Compound & Space group & Case & observed & Theory & Remark & Computed band gap [eV] \\
\hline
Al2Au2Sc & Pbcm, No. 57 & treated as non-magnetic & - & r²SCAN & - & 0.00 \\
HfSrS4 & P4_2/mmc, No. 131 & - & - & HSE06 & - & 0.98 \\
IrBiYO5 & C2/m, No. 12 & - & - & r²SCAN+rVV10 & without spin-orbit coupling & 0.00 \\
MoV3C4 & P6_3/mmc, No. 194 & - & - & r²SCAN & - & 0.00 \\
ScWGe2 & Immm & - & - & r²SCAN & - & 0.00 \\
MgCu4O5 & C2/c, No. 15 & - & - & HSE06 & - & 3.26 \\
CuMoCa2 & Cmcm, No. 63 & - & - & r²SCAN & - & 0.00 \\
chalcopyrite cadmium silicon arsenide & - & - & band gap = 1.6 eV (chalcopyrite, 298 K) & DD-RSH-CAM with spin-orbit coupling & - & 1.46 \\
In4YN5 & Cmc2_1, No. 36 & - & - & r²SCAN & - & 0.64 \\
marcasite iron ditelluride & - & - & band gap = 0.92 eV (marcasite, polycrystal, thermal gap, from data above 600 K) & HSE06 & - & 1.09 \\
Ga2TiS5 & P21/m & - & - & r²SCAN+rVV10 & - & 0.00 \\
La2NbO5 & I4/m & - & - & r²SCAN & - & 2.00 \\
Hg2SiSF6 & Fd-3m, No. 227 & - & - & r²SCAN & - & 2.44 \\
TaRuBiO7 & P1, No. 1 & - & - & r²SCAN+rVV10 & - & 0.00 \\
Ga2N & P21212 & - & - & r²SCAN & - & 0.00 \\
ordered BiSb1.5P1.5 & R3m, No. 160 & - & - & r²SCAN+rVV10 & - & 0.00 \\
Na6P4O10·4H2O & P-1, No. 2 & - & - & HSE06 & - & 4.98 \\
MoZnN2 & P6_3/mmc, No. 194 & - & - & r²SCAN & - & 0.77 \\
AlScCa3Sb4 & P-4m2, No. 115 & - & - & r²SCAN & - & 0.00 \\
Ga2V5S8 & P1 & - & - & r²SCAN & - & 0.00 \\
Ti2CuSbO6 & P-1, No. 2 & - & - & r²SCAN+rVV10 & - & 1.16 \\
Li8O13S3 & Fm-3c, No. 226 & - & - & r²SCAN & - & 5.25 \\
Zr8K15ClO24 & P1, No. 1 & - & - & HSE06 & - & 4.06 \\
PdOsS3 & P2/m & - & - & r²SCAN+rVV10 & - & 0.00 \\